DFT results

When the gas-phase dissociative electron attachment e⁻ + MoF5(NHMe) → MoF5 + NHMe⁻ is calculated with B2GP-PLYP-D3(BJ)//ωB97X-D3(BJ) (remark: not checked against measurements), the 0 K thermochemical threshold energy is 2.06 eV.

When an Al atom (in C4H10AlO4; bonded to O and C, and to 2 O of the surface) of the adsorbed product of the step O-AlMe(OiPr)* + O3 → O-Al(OiPr)(CH2-OOOH)* (earlier: AlMe2(OiPr) monomer binds at O-H and loses Me as CH4) on α-cristobalite SiO2(101) slab with single (Q3) silanols at a coverage of 4.9 nm⁻² (θ = 0.61 nm⁻²) is calculated with PBEsol ΔSCF on r²SCAN+rVV10 geometries (remark: its lab check passed, but had no case like this; its calibration, in a metal, may not carry over; the product may have lower forms), the Al 2p3/2 core-electron binding energy (CEBE) from the adsorbate-free substrate's vacuum level on a scale anchored to one measured line is 79.55 eV.

When the reaction HCOOH* + F* → HCOO* + HF* on Mo(110) precovered with 10.7 F per nm² (1.12 nm² cell) is calculated with rev-vdW-DF2 (remark: not checked against measurements; the layer rearranges into a higher form than its reference, and a lower one may exist; an adsorbed state may be short-lived; the layer has a lower arrangement that the search missed), the surface reaction energy ΔE, each adsorbate in its own cell is 0.13 eV.

When the fcc Cu(111) / about 15 Å of melt-quenched TiN / fcc Cu(111) junction (the lowest in energy of 3 small samples, listed from the bottom up, close-packed rows parallel, the two leads twinned) is calculated with DFT-r2SCAN (remark: a learned potential made the glass; the film is partly ordered), the mean Bader charge of the interlayer's Ti atoms is 1.75 e and the mean Bader charge of the interlayer's N atoms is -1.69 e.

When the metal atom (of those within 4 Å) whose 1s level changes most at interstitial H (charge +1) in non-crystalline In–Ga–Zn oxide with [In]:[Ga]:[Zn] = 2:1:1 is calculated with LAK ΔSCF on r²SCAN geometries (remark: not checked against measurements; a learned potential made the glass; without the cell's charged background, about 0.2 eV higher per unit of positive charge; some sites include a lasting rearrangement of the glass), the mean In 3d core-level binding-energy shift over 17 In sites (relative to the In mean in the defect-free film) is 0.22 eV, the min. ΔBE(In 3d) (17 In sites, vs. mean In BE of the defect-free film) is -0.17 eV, the shift in In 3d core-electron binding energy (ΔCEBE) from the In average of the film without defects, maximum of 17 indium sites is 0.69 eV, the mean In 3d core-level binding-energy shift over the 9 sites bonded to 5 O (relative to the In mean in the defect-free film) is 0.24 eV and the mean In 3d core-level binding-energy shift over the 8 sites bonded to 6 O (relative to the In mean in the defect-free film) is 0.19 eV.

When HfCl4 adsorbed on a full inhibitor layer of hexanethiol (bound by HexSH + OH* → C6H13S* + H2O; 4.2 per nm²) on a-HfO2 with a surface OH coverage of 6.7 per nm² (lateral cell area: 1.19 nm²) is calculated with transition-state theory on HSE06-D3(BJ)//r²SCAN+rVV10 (remark: not checked against measurements; one patch of a glass that a learned potential made; the adsorbed precursor has a lower state, perhaps behind a barrier; with estimated vibrations), the E_a(molecular desorption, 250 °C) in the Arrhenius rate law is 1.14 eV, the log10 of the rate coefficient for molecular desorption in s⁻¹ at 150 °C is 4.6, the log10 of the rate coefficient for molecular desorption in s⁻¹ at 250 °C is 7.2 and the log10 of the rate coefficient for molecular desorption in s⁻¹ at 350 °C is 9.0.

We ran r²SCAN+rVV10 on Sn replacing Te in 2H-MoTe2 (P63/mmc, no. 194) and found that its net atomic charge of Sn from Bader analysis, defect charge state 0 is 0.26 e, its net atomic charge of Sn from Bader analysis, defect charge state -1 is 0.08 e and its net atomic charge of Sn from Bader analysis, defect charge state -2 is 0.00 e.

We ran ωB97M-V/SMD//B3LYP-D4 on the aqueous cleavage of the Ge-Ge bond of GeH2(GeH3)-GeH3 (a cluster model of germanium) by H3PO4 (3 further explicit waters, etchant at 1 mol/L, direct path with no adduct) (remark: this method missed its lab check; the change with temperature is unreliable; ωB97M-V's barriers for Ge and SiGe are far above those from measured etch rates) and found that its effective activation Gibbs energy at 80 °C (maximum rise above the lowest preceding minimum, reactants included) is 179.9 kJ/mol, its log₁₀(k_TST/s⁻¹) per bond (80 °C, [etchant] = 1 M) is -13.7, its effective activation Gibbs energy at 160 °C (maximum rise above the lowest preceding minimum, reactants included) is 195.8 kJ/mol and its log₁₀(k_TST/s⁻¹) per bond (160 °C, [etchant] = 1 M) is -10.7.